DFT results

TiSi2(010) (Fddd)/AlSb(110); r²SCAN+rVV10 (remark: this method failed a lab check: work of separation); work of separation: 1.38 J/m²
rhombohedral LaAlO3(10-14)/Sb2S3(100); r²SCAN+rVV10; work of separation: 0.700 J/m²; shortest distance across: 2.22 Å; interface dipole: -0.358 eV
AgMg(110) on LaScO3(100) (orthorhombic perovskite structure); r²SCAN+rVV10 (remark: this method failed a lab check: a work of adhesion's change between two substrates); work of separation: 1.18 J/m²; work of adhesion (at most twice the metal's surface energy): 1.18 J/m²; contact angle: 85.2 degrees
RbSmO2(0001)/K3Bi(0001); r²SCAN+rVV10; work of separation: 0.717 J/m²; shortest distance across: 2.63 Å; interface dipole: -3.00 eV
F-43m TiPtGe(100) on Pm-3m BaZrO3(100), fit 2; r²SCAN+rVV10; work of separation: 1.68 J/m²; shortest distance across: 1.95 Å; interface dipole: 4.10 eV
CoSi(110)/cubic CdSe(110); r²SCAN+rVV10 (remark: this method failed a lab check: work of separation); work of separation: 1.11 J/m²
Ag(111) on N-ended TaN(0001) (tungsten carbide structure); r²SCAN+rVV10; work of separation: 1.83 J/m²; work of adhesion (at most twice the metal's surface energy): 1.83 J/m²; contact angle: 61.5 degrees; spacing: 2.02 Å
ScSb(100)/CuAl(11-2); r²SCAN+rVV10; work of separation: 1.42 J/m²; shortest distance across: 2.56 Å; contact potential: -0.128 eV
I4/mmm WSi2(101) on C2/m BaBiO3(010); r²SCAN+rVV10 (remark: this method failed a lab check: work of separation); work of separation: 2.44 J/m²
Ba3V2O8(0001)/ZnO(11-20); r²SCAN+rVV10; work of separation: 0.785 J/m²; shortest distance across: 2.00 Å; interface dipole: -2.40 eV
Na(100)/RbCaF3(100), lattice match 3; r²SCAN+rVV10 (remark: this method failed a lab check: work of separation); work of separation: 0.314 J/m²
YCu5(0001)/Pd(111), lattice match 2; r²SCAN+rVV10; work of separation: 4.63 J/m²; shortest distance across: 2.58 Å; contact potential: -1.20 eV
Nb(111)/MgO2H2(0001); r²SCAN+rVV10 (remark: this method failed a lab check: work of separation); work of separation: 0.693 J/m²
Al(111)/K2SiF6(111); r²SCAN+rVV10 (remark: this method failed a lab check: work of separation); work of separation: 0.225 J/m²
rhombohedral Al2O3(0001)/Sb2Se3(100); r²SCAN+rVV10; work of separation: 0.387 J/m²; shortest distance across: 2.56 Å; interface dipole: 0.650 eV
LiBr(110)/SnO2(100), lattice match 3; r²SCAN+rVV10; work of separation: 0.617 J/m²; shortest distance across: 1.85 Å; interface dipole: -0.313 eV